Calculated properties

Q: What does r²SCAN give for Ti2NiAu [#99] (ε_biax = -1.2% in the (100) plane)?
A: The frequency of the lowest Γ-point optical mode (negative values denote imaginary frequencies) is 125.9 cm^-1.

Q: What does HISS give for NbNiCu2 [#99]?
A: The frequency of the lowest Γ-point optical mode (negative values denote imaginary frequencies) is 141.3 cm^-1.

Task: estimate the MACE-MPA-0 (machine-learned potential) result for AgZnBi [#12].
Answer: frequency of the lowest Γ-point optical mode (negative values denote imaginary frequencies) 26.70 cm^-1

Task: estimate the PET-OMat-S+D3(BJ) (machine-learned potential) result for stannite-type Cu2CdGeTe4.
Answer: frequency of the lowest Γ-point optical mode (negative values denote imaginary frequencies) 31.13 cm^-1, directionally averaged lattice thermal conductivity κL at 300 K 3.129 W/(m K), lattice thermal conductivity κ⊥ (normal to c) at 300 K 3.453 W/(m K), c-axis lattice thermal conductivity at 300 K 2.482 W/(m K) and lattice thermal conductivity (κxx + κyy + κzz)/3 at 300 K with one isotope per element 3.166 W/(m K)

Q: What does DFT-LDA give for Bi3FeO [#221] (remark: not the ground state)?
A: The frequency of the lowest Γ-point optical mode (negative values denote imaginary frequencies) is -110.7 cm^-1.

Q: What does r²SCAN give for Cd5S4Te [#119]?
A: The frequency of the lowest Γ-point optical mode (negative values denote imaginary frequencies) is 30.65 cm^-1.

Q: What does r²SCAN give for Mn4Fe2GeSi [P-4m2] (remark: doubtful)?
A: The frequency of the lowest Γ-point optical mode (negative values denote imaginary frequencies) is 125.6 cm^-1.

Task: estimate the rVV10 result for rhombohedral InSe (strained +1.12% in shear between [1-100] and [11-20]).
Answer: frequency of the lowest Γ-point optical mode (negative values denote imaginary frequencies) 37.60 cm^-1

Q: What does BEEF-vdW give for SrAgO2 [P4/mmm] (+0.8% uniaxial strain along [001])?
A: The frequency of the lowest Γ-point optical mode (negative values denote imaginary frequencies) is 64.85 cm^-1.

Task: estimate the GGA-PBEsol result for NbRhCu4 [#216] (P = 6 GPa).
Answer: frequency of the lowest Γ-point optical mode (negative values denote imaginary frequencies) 103.3 cm^-1

Task: estimate the HSE06+D3(BJ) result for HfTeHBr [#160].
Answer: frequency of the lowest Γ-point optical mode (negative values denote imaginary frequencies) 115.2 cm^-1

Task: estimate the r²SCAN result for Al4NAs2Sb [#82].
Answer: frequency of the lowest Γ-point optical mode (negative values denote imaginary frequencies) 111.5 cm^-1

Task: estimate the DFT-LDA result for MnIn2 [P4/mmm].
Answer: frequency of the lowest Γ-point optical mode (negative values denote imaginary frequencies) 88.50 cm^-1

Task: estimate the GGA-PBEsol result for Sr2AgCuAs2 [#187].
Answer: frequency of the lowest Γ-point optical mode (negative values denote imaginary frequencies) 63.16 cm^-1

Task: estimate the GGA-PBEsol result for Ge4C [#160] (ε_biax = +1% in the (0001) plane).
Answer: frequency of the lowest Γ-point optical mode (negative values denote imaginary frequencies) 48.96 cm^-1

Q: What does r²SCAN give for MgSnBi2 [I-42d] (remark: metallic, and in good metals electrons carry most of the heat; the lattice part leaves out scattering by electrons, so may be too high)?
A: The frequency of the lowest Γ-point optical mode (negative values denote imaginary frequencies) is 27.53 cm^-1, the directionally averaged lattice thermal conductivity κL at 300 K is 2.959 W/(m K), the lattice thermal conductivity κ⊥ (normal to c) at 300 K is 2.846 W/(m K), the c-axis lattice thermal conductivity at 300 K is 3.186 W/(m K) and the lattice thermal conductivity (κxx + κyy + κzz)/3 at 300 K with one isotope per element is 2.978 W/(m K).

Task: estimate the GGA-PBEsol result for PtTe2 [P-3m1] (+1% uniaxial strain along [11-20]).
Answer: frequency of the lowest Γ-point optical mode (negative values denote imaginary frequencies) 102.5 cm^-1

In experiments on unstrained Ga2O3 (C2/m), the electronic permittivity is 3.61. In experiments on unstrained Ga2O3 (β, C2/m), the refractive index is 1.95 (at 800 nm, approximate, anisotropy very small).
Task: estimate the r2SCAN+D4 result for β-Ga2O3 (ε_biax = +2.4% in the (100) plane).
Answer: frequency of the lowest Γ-point optical mode (negative values denote imaginary frequencies) 108.7 cm^-1, one-third of the trace of the high-frequency dielectric tensor 3.819 and mean long-wavelength refractive index 1.954

Q: What does PET-OMat-S (machine-learned potential) give for FeAl [#74] (P = 6 GPa)?
A: The frequency of the lowest Γ-point optical mode (negative values denote imaginary frequencies) is 162.4 cm^-1.

Task: estimate the DFT-LDA result for Au2BrI [#113].
Answer: frequency of the lowest Γ-point optical mode (negative values denote imaginary frequencies) 18.15 cm^-1

Task: estimate the r²SCAN result for Nb2Zr4B3C [#5].
Answer: frequency of the lowest Γ-point optical mode (negative values denote imaginary frequencies) 133.8 cm^-1

Task: estimate the GGA-PBEsol result for Mg2Cd2SSe3 [#156] (ε_biax = +1% in the (11-20) plane).
Answer: frequency of the lowest Γ-point optical mode (negative values denote imaginary frequencies) 31.10 cm^-1

Q: What does GGA-PBEsol give for VInPF6 [#143]?
A: The frequency of the lowest Γ-point optical mode (negative values denote imaginary frequencies) is 69.82 cm^-1.

Q: What does r²SCAN give for Al2GeSe [I-42d]?
A: The frequency of the lowest Γ-point optical mode (negative values denote imaginary frequencies) is 93.75 cm^-1, the one-third of the trace of the high-frequency dielectric tensor is 9.216 and the mean long-wavelength refractive index is 3.036.